Crystal	Space group	Theory	NN Zn–F separation [Å]	NN Ca–F separation [Å]	NN Sr–F separation [Å]
SrCaZnF<sub>6</sub>	P-31c	r²SCAN	2.04	2.24	2.44